Calculated properties

Within r2SCAN+rVV10, HNMe2 adsorbed on chlorinated monoclinic HfO2(-111), with 2.3 terminal Cl and 6.9 bridging Cl per nm² (molecular adsorbate, areal density 0.76 nm⁻²) (remark: not checked against measurements) is found to have an adsorption energy (negative if bound) of -0.56 eV. gaseous Ti(NMe2)(OH)2 (name: (dimethylamido)dihydroxotitanium) was studied in B2GP-PLYP-D3(BJ)//ωB97X-D3(BJ) (remark: not checked against measurements), where its vertical ionization energy equals 6.47 eV and its adiabatic ionization energy equals 6.35 eV.